First-principles data

With r2SCAN, we obtain for substitutional Pb on the Ge site (Pb_Ge) (site 2 of 3) in ordered Sn₀.₁₂₅Ge₀.₇₅Si₀.₁₂₅ (space group #82) (sublattice concentration 1/24) a lattice constant a of 5.801 Å, a lattice constant c of 11.54 Å, a mean distance from the doped site to its 4 nearest neighbours of 2.674 Å and a change in volume per atom of 2.044 %.